## Sc2AgZn (Cmcm)
r²SCAN results
E<sub>form</sub>: -0.3 eV/atom